Calculated properties

Q: What does DFT-PBEsol give for tetragonal P42/nmc ZrO₂ co-doped with Gd on 12.5% of cation sites and F on 6.25% of anion sites (zero external stress, random alloy modelled by one Zr₂₈Gd₄O₆₀F₄ SQS) (remark: the same calculation in r2SCAN+rVV10 missed its lab check; the tetragonal cell is distorted, and is tetragonal only on average)?
A: The mean static permittivity (at fixed strain) is 42.1, the lowest principal static permittivity (at fixed strain) is 23.1, the middle principal static permittivity (at fixed strain) is 49.3 and the highest principal static permittivity (at fixed strain) is 53.9.

Q: What does DFT-PBEsol give for a (111)-oriented SrTiO₃/CaHfO₃ perovskite superlattice (2 and 2 cation planes in turn, stress-free, space group R3, pseudocubic axes a ≤ b ≤ c, single domain at 0 K and fixed strain) (remark: the same calculation in r2SCAN+rVV10 missed its lab check; the cell is polar, so this may be a frozen ferroelectric's response; omits the quantum motion that keeps real SrTiO3 non-polar)?
A: The mean static permittivity is 38.6, the static permittivity normal to the layers is 36.8, the static permittivity along a is 38.5, the static permittivity along b is 38.5 and the static permittivity along c is 38.7.

Q: What does DFT-HSE06 give for Lu/Nb co-substituted Pca2₁ HfO₂ (Lu on 12.5% of cation sites, Nb on 12.5% of cation sites) (zero external stress, random alloy modelled by one Hf₂₄Lu₄Nb₄O₆₄ SQS)?
A: The mean static permittivity (at fixed strain) is 23.4, the static permittivity along the long axis a (at fixed strain) is 20.2, the static permittivity along b (at fixed strain) is 25.4 and the static permittivity along the polar axis c (at fixed strain) is 24.4.

Q: What does DFT (LDA) give for a rutile cell of 24 TiO₂ formula units with 2 Ti replaced with Y and 1 O atom removed (lowest-energy configuration found, relaxed to zero stress, space group P1, ideal rutile axes with a ≤ b, single domain at 0 K and constant strain) (remark: the same calculation in r2SCAN+rVV10 missed its lab check; the rutile cell can't hold a distortion that may lower it; a very soft mode makes the permittivity uncertain along one axis; the cell is polar, so this may be a frozen ferroelectric's response; undoped rutile TiO2 comes out much too soft)?
A: The mean static permittivity is 161, the static permittivity along a is 85.2, the static permittivity along b is 97.2 and the static permittivity along c is 301.

Q: What does DFT-r2SCAN give for Sc-doped m-ZrO₂ (P21/c), 6.25 cat% Sc, with 1.56% compensating O vacancies (epitaxially strained to the (111) plane of the polar phase at +2% biaxial strain, in its own lowest-energy orientation, single Zr₃₀Sc₂O₆₃ SQS) (remark: not checked against measurements)?
A: The mean static permittivity (at fixed strain) is 21.3, the static permittivity normal to the film (at fixed strain, with its long axis at about 55° to the film's normal, its twofold axis at about 55° to the film's normal and the normal within its obtuse angle) is 22.0, the mean optical permittivity is 4.95, the lowest principal static permittivity (at fixed strain) is 18.1, the middle principal static permittivity (at fixed strain) is 22.6 and the highest principal static permittivity (at fixed strain) is 23.1.

Q: What does DFT (LDA) give for tetragonal (P42/nmc) ZrO₂ with Ce on 12.5% of the cation sites, the dopants occupying adjacent cation planes in turn, normal to the b axis of the polar phase (unstrained Zr₂₈Ce₄O₆₄ supercell) (remark: the same calculation in r2SCAN+rVV10 missed its lab check)?
A: The mean static permittivity (at fixed strain) is 38.9, the lowest principal static permittivity (at fixed strain) is 23.1, the middle principal static permittivity (at fixed strain) is 43.7 and the highest principal static permittivity (at fixed strain) is 49.8.

Q: What does DFT-HSE06 give for monoclinic (P21/c) Hf0.5Zr0.5O2 with Ca on 9.38% of the cation sites and compensating vacancies on 4.69% of the O sites (stress-free, one quasi-random Zr15Hf14Ca3O61 cell)?
A: The mean static permittivity (at fixed strain) is 17.6, the lowest principal static permittivity (at fixed strain) is 15.6, the middle principal static permittivity (at fixed strain) is 18.0 and the highest principal static permittivity (at fixed strain) is 19.2.

Q: What does DFT (LDA) give for a rutile cell of 8 TiO₂ formula units with substitution of 1 Al for Ti and 1 F for O (lowest-energy configuration found, (110) film epitaxially strained to MoO₂, space group P1, ideal rutile axes with a ≤ b, single domain at 0 K and constant strain) (remark: the same calculation in r2SCAN+rVV10 missed its lab check; the cell is polar, so this may be a frozen ferroelectric's response; undoped rutile TiO2 comes out much too soft)?
A: The mean static permittivity is 56.7, the static permittivity normal to the film is 45.0, the static permittivity along a is 44.1, the static permittivity along b is 46.6 and the static permittivity along c is 79.4.

Task: estimate the DFT (LDA) result for polar orthorhombic (Pca21) ZrO2 with Se on 6.25% of the anion sites (stress-free, Zr32O60Se4 cell).
Answer: mean static permittivity (at fixed strain) 27.4, static permittivity along the long axis a (at fixed strain) 24.0, static permittivity along b (at fixed strain) 26.8 and static permittivity along the polar axis c (at fixed strain) 31.4

Task: estimate the DFT-r2SCAN result for N-doped monoclinic ZrO₂ (P21/c) with N on 3.12% of anion sites and charge-compensating vacancies on 1.56% of O sites (clamping: polar-phase (111) plane at -2% biaxial strain, orientation: lowest in energy for this phase, cell: Zr₃₂O₆₁N₂) (remark: not checked against measurements; the monoclinic phase is strongly distorted).
Answer: mean static permittivity (at fixed strain) 23.0, static permittivity normal to the film (at fixed strain, with its long axis at about 55° to the film's normal, its twofold axis at about 55° to the film's normal and the normal within its acute angle) 23.2, mean optical permittivity 4.95, lowest principal static permittivity (at fixed strain) 17.5, middle principal static permittivity (at fixed strain) 23.2 and highest principal static permittivity (at fixed strain) 28.1

Q: What does DFT-PBEsol give for polar Pca2₁ orthorhombic HfO₂ ((001) film, -3% epitaxial strain) (remark: not checked against measurements)?
A: The mean static permittivity (at fixed strain) is 20.2, the static permittivity normal to the film (at fixed strain) is 21.1, the mean optical permittivity is 5.17, the static permittivity along the long axis a (at fixed strain) is 18.0, the static permittivity along b (at fixed strain) is 21.5 and the static permittivity along the polar axis c (at fixed strain) is 21.1.

Q: What does r2SCAN+rVV10 give for polar orthorhombic (space group No. 29) Hf₀.₅Zr₀.₅O₂ co-substituted with La (6.25% of cation sites) and Ti (3.12% of cation sites) plus compensating O-site vacancies (1.56% of O sites) (zero external stress, random alloy modelled by one Zr₁₅Hf₁₄La₂TiO₆₃ SQS)?
A: The mean static permittivity (at fixed strain) is 25.1, the static permittivity along the long axis a (at fixed strain) is 21.9, the static permittivity along b (at fixed strain) is 26.3 and the static permittivity along the polar axis c (at fixed strain) is 27.3.

Q: What does DFT-PBEsol give for tetragonal (P42/nmc) Hf0.5Zr0.5O2 with Gd on 12.5% of the cation sites and Ta on 12.5% of the cation sites (stress-free, one quasi-random Hf12Zr12Gd4Ta4O64 cell) (remark: the same calculation in r2SCAN+rVV10 missed its lab check; the tetragonal cell is distorted, and is tetragonal only on average)?
A: The mean static permittivity (at fixed strain) is 39.5, the lowest principal static permittivity (at fixed strain) is 25.4, the middle principal static permittivity (at fixed strain) is 44.1 and the highest principal static permittivity (at fixed strain) is 49.2.

Task: estimate the r2SCAN+rVV10 result for Sc-doped m-HfO₂ (P21/c), 6.25 cat% Sc, with 1.56% compensating O vacancies (epitaxially strained to the (111) plane of the polar phase at +3% biaxial strain, in its own lowest-energy orientation, single Hf₃₀Sc₂O₆₃ SQS) (remark: not checked against measurements).
Answer: mean static permittivity (at fixed strain) 18.3, static permittivity normal to the film (at fixed strain, with its long axis at about 55° to the film's normal, its twofold axis at about 55° to the film's normal and the normal within its obtuse angle) 18.4, mean optical permittivity 4.65, lowest principal static permittivity (at fixed strain) 15.3, middle principal static permittivity (at fixed strain) 18.9 and highest principal static permittivity (at fixed strain) 20.8

Q: What does DFT-PBEsol give for tetragonal (P42/nmc) HfO2 with Al on 12.5% of the cation sites and compensating vacancies on 3.12% of the O sites (stress-free, one quasi-random Hf28Al4O62 cell) (remark: the same calculation in r2SCAN+rVV10 missed its lab check; the tetragonal cell is distorted, and is tetragonal only on average)?
A: The mean static permittivity (at fixed strain) is 32.3, the lowest principal static permittivity (at fixed strain) is 19.9, the middle principal static permittivity (at fixed strain) is 28.8 and the highest principal static permittivity (at fixed strain) is 48.3.

Q: What does DFT-r2SCAN give for P42/nmc-phase ZrO₂ (tetragonal) (epitaxially strained to the (101) plane of the polar phase at 0% biaxial strain, in its own lowest-energy orientation) (remark: the same calculation in r2SCAN+rVV10 missed its lab check)?
A: The mean static permittivity (at fixed strain) is 54.8, the static permittivity normal to the film (at fixed strain, with its fourfold axis at about 45° to the film's normal) is 46.4, the lowest principal static permittivity (at fixed strain) is 17.9, the middle principal static permittivity (at fixed strain) is 71.4 and the highest principal static permittivity (at fixed strain) is 75.1.